Calculations on the (001) defect-spinel Al₂S₃ surface (terminated by 2 S, with 2 Al beneath, from the bulk band edges) with r2SCAN yield an E_vac − E_CBM of 4.1 eV. With HSE06, we obtain for the (001) monoclinic KCrP₂S₇ surface (C2, No. 5) (terminated by half a plane of K, with S beneath, from the bulk band edges) an E_vac − E_CBM of 2.7 eV. Calculations on a (310) slab of tetragonal Y₂VO₄(PO₄) (I-4m2, No. 119) (terminated by O (out of YVO₂), with O, O, YP and O beneath, from the bulk band edges) with HSE06 yield an E_vac − E_CBM of 4.0 eV. Calculations on the (211) cubic LiSr₄B₃N₆ surface (Im-3m, No. 229) (terminated by half a plane of N, with half a plane of Sr₂B₂, N, half a plane of N and LiSr₂B beneath, from the bulk band edges) with HSE06 yield an E_vac − E_CBM of 1.3 eV. With r2SCAN, we obtain for the (10-10) surface of BiScO3 (R3c) (ending in O over BiSc, from the bulk band edges) an E_vac − E_CBM of 2.3 eV. With HSE06, we obtain for the (01-1) triclinic Ni₃Fe₄(PO₄)₆ surface (P-1, No. 2) (terminated by O (out of NiO₂), with NiO (out of NiO₂) and PO₂ beneath, from the bulk band edges) an E_vac − E_CBM of 5.2 eV. Calculations on the (311) monoclinic BiS₂ surface (C2/m, No. 12) (S-terminated, with S and Bi beneath, from the bulk band edges) with HSE06 yield an E_vac − E_CBM of 4.1 eV. With HSE06, we obtain for the (11-20) surface of FeAlF6 (R-3) (ending in F over F, F and FeAl, from the bulk band edges) an E_vac − E_CBM of 7.3 eV. Calculations on the (010) monoclinic Ag₅BiO₄ surface (P2₁/c, No. 14) (terminated by half a plane of Ag, with O beneath, from the bulk band edges) with r2SCAN yield an E_vac − E_CBM of 3.0 eV. Calculations on the (11-3) monoclinic Sr₂NdBiO₆ surface (P2₁/c, No. 14) (terminated by O (out of 3 O), with 2 O (out of 3 O) and O beneath, from the bulk band edges) with r2SCAN (remark: 4f levels left out) yield an E_vac − E_CBM of 3.4 eV. Calculations on the (11-3) double perovskite NaNd₂IrO₆ surface (O-terminated, with 2 O beneath, from the bulk band edges) with r2SCAN (remark: 4f levels left out) yield an E_vac − E_CBM of 4.2 eV. With HSE06, we obtain for a (11-1) slab of monoclinic K₂(H₆TeO₆)(SeO₄) (C2/c, No. 15) (terminated by KO (out of KO₂), with O (out of OSe), Se (out of OSe), O, H, O (out of KO₂) and 2 H beneath, from the bulk band edges) an E_vac − E_CBM of 2.5 eV. Calculations on the (0001) surface of beta-GaS (P63/mmc) (ending in S over Ga, from the bulk band edges) with HSE06 yield an E_vac − E_CBM of 3.8 eV. Calculations on the (101) surface of La10S19 (P42/n) (ending in S (out of LaS) over half a plane of S, La (out of LaS) and LaS, from the bulk band edges) with HSE06 yield an E_vac − E_CBM of 3.9 eV. Calculations on the (001) surface of MgMnSi2O6 (C2/c) (ending in O over O and SiO, from the bulk band edges) with r2SCAN+U yield an E_vac − E_CBM of 2.1 eV. Calculations on the (010) triclinic FeB₂O₄ surface (P-1, No. 2) (O-terminated, with B beneath, from the bulk band edges) with r2SCAN+U yield an E_vac − E_CBM of 3.0 eV. Calculations on the (010) triclinic C₃H₉AsN₆O₄ surface (P-1, No. 2) (H-terminated, with N beneath, from the bulk band edges) with r2SCAN+rVV10 yield an E_vac − E_CBM of 1.5 eV. Calculations on the (110) monoclinic PdP₂ surface (C2/c, No. 15) (Pd-terminated, with P beneath, from the bulk band edges) with r2SCAN yield an E_vac − E_CBM of 4.0 eV. With HSE06, we obtain for the (021) surface of Ag2Zr(SeO3)2F2 (Cmce) (ending in half a plane of Ag2Se4 over O, from the bulk band edges) an E_vac − E_CBM of 2.9 eV. Calculations on the (100) monoclinic La₃AlCrS₇ surface (P2₁, No. 4) (La-terminated, with LaS₂ beneath, from the bulk band edges) with r2SCAN yield an E_vac − E_CBM of 2.3 eV. With r2SCAN, we obtain for the (110) orthorhombic BaAl₄S₇ surface (Pmn2₁, No. 31) (Al-terminated, with S beneath, from the bulk band edges) an E_vac − E_CBM of 3.3 eV. With r2SCAN, we obtain for the (001) surface of Cu2GaAlSe2S2 (C2) (ending in CuGaSe2 over CuAlS2, from the bulk band edges) an E_vac − E_CBM of 4.0 eV. Calculations on the (110) antifluorite K₂PtBr₆ surface (terminated by 2 Br, with K₂PtBr₂ beneath, from the bulk band edges) with HSE06 yield an E_vac − E_CBM of 5.4 eV. With HSE06, we obtain for the (01-12) surface of PdGeF6 (R-3) (ending in F over 2 F, from the bulk band edges) an E_vac − E_CBM of 5.8 eV. Calculations on the (010) monoclinic BaGa₄Se₇ surface (Pc, No. 7) (terminated by half a plane of Se, with BaGaSe beneath, from the bulk band edges) with r2SCAN+rVV10 yield an E_vac − E_CBM of 4.0 eV. Calculations on the (111) surface of La2MgO4 (Cmce) (ending in Mg2O2 over O, from the bulk band edges) with HSE06 yield an E_vac − E_CBM of 1.3 eV. With r2SCAN, we obtain for the (110) monoclinic Y₂MoO₆ surface (terminated by half a plane of O, with O, O, Mo, 2 O, Y, half a plane of O and Y beneath, from the bulk band edges) an E_vac − E_CBM of 5.7 eV. With r2SCAN+rVV10, we obtain for the (001) orthorhombic Ba₄TeSe₂S surface (Imma, No. 74) (Ba₂TeSe-terminated, with Ba₂SeS beneath, from the bulk band edges) an E_vac − E_CBM of 2.8 eV. With r2SCAN+U, we obtain for the (01-1) triclinic Ca₂Co₃O₈ surface (P-1, No. 2) (O-terminated, with O and CaCo beneath, from the bulk band edges) an E_vac − E_CBM of 4.2 eV. With r2SCAN, we obtain for the (001) monoclinic CsTbP₄O₁₂ surface (P2₁, No. 4) (terminated by O (out of 3 O), with P, 2 O (out of 3 O) and CsO beneath, from the bulk band edges) (remark: 4f levels left out) an E_vac − E_CBM of 2.3 eV. With HSE06, we obtain for the (01-1) triclinic C₂₄H₂₄Cl₆Cu₂N₄O₈ surface (P-1, No. 2) (Cl-terminated, with HCl, Cl, half a plane of C₂H₂, CH₂ and H beneath, from the bulk band edges) an E_vac − E_CBM of 3.1 eV. With r2SCAN+U, we obtain for the (10-1) monoclinic Ca₅VO₆ surface (C2/m, No. 12) (Ca₅VO₆-terminated, with Ca₅VO₆ beneath, from the bulk band edges) an E_vac − E_CBM of -0.1 eV.